Task: estimate the r²SCAN+rVV10 result for melt-quenched amorphous Si0.64Al0.36O0.693N0.751 (remark: a learned potential made the glass; this method failed its lab check; its conductivities tend to be low).
Answer: Allen-Feldman thermal conductivity at 100 K 0.497 W/(m·K), Allen-Feldman thermal conductivity at 150 K 0.779 W/(m·K), Allen-Feldman thermal conductivity at 200 K 0.991 W/(m·K), Allen-Feldman thermal conductivity at 250 K 1.15 W/(m·K), Allen-Feldman thermal conductivity at 400 K 1.43 W/(m·K) and Allen-Feldman thermal conductivity at 500 K 1.52 W/(m·K)

Q: What does r²SCAN+rVV10 give for melt-quenched amorphous Si0.7Al0.3O1.084N0.51 (remark: a learned potential made the glass; this method failed its lab check; its conductivities tend to be low)?
A: The Allen-Feldman thermal conductivity at 100 K is 0.474 W/(m·K), the Allen-Feldman thermal conductivity at 150 K is 0.726 W/(m·K), the Allen-Feldman thermal conductivity at 200 K is 0.914 W/(m·K), the Allen-Feldman thermal conductivity at 250 K is 1.05 W/(m·K), the Allen-Feldman thermal conductivity at 400 K is 1.30 W/(m·K) and the Allen-Feldman thermal conductivity at 500 K is 1.38 W/(m·K).

Q: What does r²SCAN+rVV10 give for melt-quenched amorphous As5Se95 (remark: a learned potential made the glass; this method failed its lab check; its conductivities tend to be low)?
A: The Allen-Feldman thermal conductivity at 100 K is 0.124 W/(m·K), the Allen-Feldman thermal conductivity at 150 K is 0.130 W/(m·K), the Allen-Feldman thermal conductivity at 200 K is 0.132 W/(m·K), the Allen-Feldman thermal conductivity at 250 K is 0.133 W/(m·K), the Allen-Feldman thermal conductivity at 400 K is 0.135 W/(m·K) and the Allen-Feldman thermal conductivity at 500 K is 0.135 W/(m·K).

Q: What does r²SCAN+rVV10 give for melt-quenched amorphous Sb22Ge20Se31Te27 (remark: a learned potential made the glass; this method failed its lab check; its conductivities tend to be low)?
A: The Allen-Feldman thermal conductivity at 600 K is 0.154 W/(m·K).

Task: estimate the r²SCAN+rVV10 result for melt-quenched amorphous Si47N43O10 (density 2.589 g/cm³) (remark: a learned potential made the glass; this method failed its lab check; its conductivities tend to be low).
Answer: Allen-Feldman thermal conductivity at 100 K 0.424 W/(m·K), Allen-Feldman thermal conductivity at 150 K 0.663 W/(m·K), Allen-Feldman thermal conductivity at 200 K 0.841 W/(m·K), Allen-Feldman thermal conductivity at 250 K 0.970 W/(m·K), Allen-Feldman thermal conductivity at 400 K 1.19 W/(m·K) and Allen-Feldman thermal conductivity at 500 K 1.26 W/(m·K)

Task: estimate the r²SCAN+rVV10 result for melt-quenched amorphous 60.6HfO2-14.3Ta2O5-25.1SiO2 (mol%) (remark: a learned potential made the glass; this method failed its lab check; its conductivities tend to be low).
Answer: Allen-Feldman thermal conductivity at 600 K 0.783 W/(m·K)

Task: estimate the r²SCAN+rVV10 result for amorphous Al67La33 oxynitride with 38% N (remark: a learned potential made the glass; this method failed its lab check; its conductivities tend to be low).
Answer: Allen-Feldman thermal conductivity at 100 K 0.359 W/(m·K), Allen-Feldman thermal conductivity at 150 K 0.539 W/(m·K), Allen-Feldman thermal conductivity at 200 K 0.676 W/(m·K), Allen-Feldman thermal conductivity at 250 K 0.777 W/(m·K), Allen-Feldman thermal conductivity at 400 K 0.941 W/(m·K) and Allen-Feldman thermal conductivity at 500 K 0.993 W/(m·K)

Task: estimate the r²SCAN+rVV10 result for melt-quenched amorphous Sb39Ge17Te44 (remark: a learned potential made the glass; this method failed its lab check; its conductivities tend to be low).
Answer: Allen-Feldman thermal conductivity at 100 K 0.145 W/(m·K), Allen-Feldman thermal conductivity at 150 K 0.150 W/(m·K), Allen-Feldman thermal conductivity at 200 K 0.152 W/(m·K), Allen-Feldman thermal conductivity at 250 K 0.153 W/(m·K), Allen-Feldman thermal conductivity at 400 K 0.155 W/(m·K) and Allen-Feldman thermal conductivity at 500 K 0.155 W/(m·K)

Q: What does r²SCAN+rVV10 give for melt-quenched amorphous Si0.85Mg0.15O0.74N0.74 (remark: a learned potential made the glass; this method failed its lab check; its conductivities tend to be low)?
A: The Allen-Feldman thermal conductivity at 100 K is 0.472 W/(m·K), the Allen-Feldman thermal conductivity at 150 K is 0.725 W/(m·K), the Allen-Feldman thermal conductivity at 200 K is 0.913 W/(m·K), the Allen-Feldman thermal conductivity at 250 K is 1.05 W/(m·K), the Allen-Feldman thermal conductivity at 400 K is 1.30 W/(m·K) and the Allen-Feldman thermal conductivity at 500 K is 1.38 W/(m·K).

Q: What does r²SCAN+rVV10 give for amorphous Ge11Sb10Te79 (remark: a learned potential made the glass; this method failed its lab check; its conductivities tend to be low)?
A: The Allen-Feldman thermal conductivity at 600 K is 0.139 W/(m·K).

Q: What does r²SCAN+rVV10 give for melt-quenched amorphous 87SiO2-9.3CaO-3.6B2O3 (mol%) (remark: a learned potential made the glass; this method failed its lab check; its conductivities tend to be low)?
A: The Allen-Feldman thermal conductivity at 100 K is 0.452 W/(m·K), the Allen-Feldman thermal conductivity at 150 K is 0.625 W/(m·K), the Allen-Feldman thermal conductivity at 200 K is 0.746 W/(m·K), the Allen-Feldman thermal conductivity at 250 K is 0.833 W/(m·K), the Allen-Feldman thermal conductivity at 400 K is 0.990 W/(m·K) and the Allen-Feldman thermal conductivity at 500 K is 1.05 W/(m·K).

Q: What does r²SCAN+rVV10 give for melt-quenched amorphous As38Ge13Se49 (remark: a learned potential made the glass; this method failed its lab check; its conductivities tend to be low)?
A: The Allen-Feldman thermal conductivity at 100 K is 0.139 W/(m·K), the Allen-Feldman thermal conductivity at 150 K is 0.147 W/(m·K), the Allen-Feldman thermal conductivity at 200 K is 0.151 W/(m·K), the Allen-Feldman thermal conductivity at 250 K is 0.153 W/(m·K), the Allen-Feldman thermal conductivity at 400 K is 0.156 W/(m·K) and the Allen-Feldman thermal conductivity at 500 K is 0.156 W/(m·K).

Q: What does r²SCAN+rVV10 give for melt-quenched amorphous 84.7HfO2-5.8Y2O3-9.5TiO2 (mol%) (remark: a learned potential made the glass; this method failed its lab check; its conductivities tend to be low)?
A: The Allen-Feldman thermal conductivity at 600 K is 0.996 W/(m·K).

Task: estimate the r²SCAN+rVV10 result for amorphous Ta52Sc26Hf17Si5 oxide (remark: a learned potential made the glass; this method failed its lab check; its conductivities tend to be low).
Answer: Allen-Feldman thermal conductivity at 100 K 0.381 W/(m·K), Allen-Feldman thermal conductivity at 150 K 0.531 W/(m·K), Allen-Feldman thermal conductivity at 200 K 0.643 W/(m·K), Allen-Feldman thermal conductivity at 250 K 0.726 W/(m·K), Allen-Feldman thermal conductivity at 400 K 0.864 W/(m·K) and Allen-Feldman thermal conductivity at 500 K 0.909 W/(m·K)

Task: estimate the r²SCAN+rVV10 result for melt-quenched amorphous Si26Ag16S58 (remark: a learned potential made the glass; this method failed its lab check; its conductivities tend to be low).
Answer: Allen-Feldman thermal conductivity at 600 K 0.300 W/(m·K)

Task: estimate the r²SCAN+rVV10 result for amorphous Sn14As5Se72Te9 (remark: a learned potential made the glass; this method failed its lab check; its conductivities tend to be low).
Answer: Allen-Feldman thermal conductivity at 100 K 0.124 W/(m·K), Allen-Feldman thermal conductivity at 150 K 0.130 W/(m·K), Allen-Feldman thermal conductivity at 200 K 0.132 W/(m·K), Allen-Feldman thermal conductivity at 250 K 0.133 W/(m·K), Allen-Feldman thermal conductivity at 400 K 0.135 W/(m·K) and Allen-Feldman thermal conductivity at 500 K 0.135 W/(m·K)

Task: estimate the r²SCAN+rVV10 result for non-crystalline LaAlOxNy (La:Al = 52:48, O:N = 82:18) (remark: a learned potential made the glass; this method failed its lab check; its conductivities tend to be low).
Answer: Allen-Feldman thermal conductivity at 600 K 0.860 W/(m·K)

Q: What does r²SCAN+rVV10 give for melt-quenched amorphous Sb6Se94 (remark: a learned potential made the glass; this method failed its lab check; its conductivities tend to be low)?
A: The Allen-Feldman thermal conductivity at 100 K is 0.125 W/(m·K), the Allen-Feldman thermal conductivity at 150 K is 0.131 W/(m·K), the Allen-Feldman thermal conductivity at 200 K is 0.133 W/(m·K), the Allen-Feldman thermal conductivity at 250 K is 0.134 W/(m·K), the Allen-Feldman thermal conductivity at 400 K is 0.135 W/(m·K) and the Allen-Feldman thermal conductivity at 500 K is 0.136 W/(m·K).

Task: estimate the r²SCAN+rVV10 result for melt-quenched amorphous B25C48H27 (density 2.213 g/cm³) (remark: a learned potential made the glass; the glass is under strong stress; this method failed its lab check; its conductivities tend to be low).
Answer: Allen-Feldman thermal conductivity at 100 K 0.419 W/(m·K), Allen-Feldman thermal conductivity at 150 K 0.722 W/(m·K), Allen-Feldman thermal conductivity at 200 K 0.997 W/(m·K), Allen-Feldman thermal conductivity at 250 K 1.23 W/(m·K), Allen-Feldman thermal conductivity at 400 K 1.70 W/(m·K) and Allen-Feldman thermal conductivity at 500 K 1.88 W/(m·K)

Q: What does r²SCAN+rVV10 give for melt-quenched amorphous 60SiO2-40ZnO (mol%) (remark: a learned potential made the glass; this method failed its lab check; its conductivities tend to be low)?
A: The Allen-Feldman thermal conductivity at 600 K is 0.817 W/(m·K).

Q: What does r²SCAN+rVV10 give for melt-quenched amorphous 41.4ZrO2-14.9La2O3-29.9SiO2-13.8TiO2 (mol%) (remark: a learned potential made the glass; this method failed its lab check; its conductivities tend to be low)?
A: The Allen-Feldman thermal conductivity at 100 K is 0.396 W/(m·K), the Allen-Feldman thermal conductivity at 150 K is 0.543 W/(m·K), the Allen-Feldman thermal conductivity at 200 K is 0.648 W/(m·K), the Allen-Feldman thermal conductivity at 250 K is 0.722 W/(m·K), the Allen-Feldman thermal conductivity at 400 K is 0.842 W/(m·K) and the Allen-Feldman thermal conductivity at 500 K is 0.880 W/(m·K).

Q: What does r²SCAN+rVV10 give for melt-quenched amorphous 36.1Al2O3-63.9BaO (mol%) (remark: a learned potential made the glass; this method failed its lab check; its conductivities tend to be low)?
A: The Allen-Feldman thermal conductivity at 100 K is 0.331 W/(m·K), the Allen-Feldman thermal conductivity at 150 K is 0.438 W/(m·K), the Allen-Feldman thermal conductivity at 200 K is 0.511 W/(m·K), the Allen-Feldman thermal conductivity at 250 K is 0.561 W/(m·K), the Allen-Feldman thermal conductivity at 400 K is 0.641 W/(m·K) and the Allen-Feldman thermal conductivity at 500 K is 0.666 W/(m·K).

Q: What does r²SCAN+rVV10 give for melt-quenched amorphous 75Al2O3-25La2O3 (mol%) (remark: a learned potential made the glass; this method failed its lab check; its conductivities tend to be low)?
A: The Allen-Feldman thermal conductivity at 600 K is 1.20 W/(m·K).

Q: What does r²SCAN+rVV10 give for melt-quenched amorphous Ge35Se36Te29 (remark: a learned potential made the glass; this method failed its lab check; its conductivities tend to be low)?
A: The Allen-Feldman thermal conductivity at 600 K is 0.144 W/(m·K).